| compound | symmetry | theory | elastic constant (C11) [GPa] | elastic constant (C12) [GPa] | elastic constant (C13) [GPa] | elastic constant (C33) [GPa] | elastic constant (C44) [GPa] | elastic constant (C14) [GPa] |
|---|---|---|---|---|---|---|---|---|
| trigonal CaMgPd2Ge2 | P-3m1 | r²SCAN | 170 | 74.8 | 38.5 | 105 | 27.8 | 15.1 |